r2SCAN+rVV10 gives the band of the N-C stretch of CH3 bonded to N (mixed with the C-C stretch of CH3 bonded to C; the 2nd highest in wavenumber of 3 such; one mode per cell) at the reacting site after the step N-H* + Hf(NEtMe)4 → N-Hf(NEtMe)3* + HNEtMe on AlN(10-10), with one NH2 on each top Al and one H on each top N (0.9 nm² cell) (remark: noisy force constants; the product may have lower forms) a Cartesian force constant between the bond's two atoms (along the bond) of 19.6 eV/Å² and a share of the named motion in the band of 37 %.